{"compound": "SnCd4Te5", "space_group": "R-3m", "system": "keeping the Pb4SnTe5 lattice", "method": "HSE06", "electronic density of states near the Fermi level (within about 0.2 eV) [states/eV per atom]": 0.172}